Simulation summary

formula  space group  case  method  remark  surface energy γ [J/m²]
CoCr2Se4  C2/m  (001) surface, 5.4 Å film  r2SCAN meta-GGA  doubtful: the cells may differ in a second way, such as a distortion that only some of them made, so their differences needn't come from the stated change  1.15
iron copper oxide (FeCuO3)  R-3  (0001) face, 13.6 Å film  r2SCAN meta-GGA  not the ground state  0.58
YAu3  Pmmn  (001) surface, 5.1 Å film  PET-OMAD-S (machine-learned potential)  -  0.89
indium(III) telluride (In2Te3)  R-3c  (0001) face, 6.7 Å film  r2SCAN meta-GGA  -  0.10